Computed values

When an O atom (bonded to 3 Ga; 3.59 Å from the defect) at interstitial H (charge +1; as a hydroxyl; nearest metals Ga at 2.3 Å, Ga at 2.5 Å, In at 2.5 Å, Ga at 2.6 Å and Ga at 3.0 Å) in a-InGaO (In:Ga = 1:5) is calculated with r2SCAN (remark: not checked against measurements; a learned potential made the glass; without the cell's charged background, about 0.2 eV higher per unit of positive charge; with the core hole its sign may differ), the initial-state chemical shift of the O 1s binding energy from its mean in the defect-free film is -0.51 eV and the initial-state O 1s core-level binding energy shift relative to the same atom in the defect-free structure is 0.16 eV. We ran r2SCAN on an O atom (bonded to 3 Ga; 2.59 Å from the defect) at interstitial H (charge -1; as H on metal; nearest metals Ga at 1.5 Å, Ga at 2.4 Å, Ga at 3.1 Å, Ga at 3.2 Å and Ga at 3.3 Å) in Ga2O3 in the amorphous state (remark: not checked against measurements; a learned potential made the glass; usually not the lowest form at this charge; without the cell's charged background, about 0.2 eV higher per unit of positive charge; with the core hole its sign may differ) and found that its initial-state chemical shift of the O 1s binding energy from its mean in the defect-free film is -0.45 eV and its initial-state O 1s core-level binding energy shift relative to the same atom in the defect-free structure is -0.62 eV.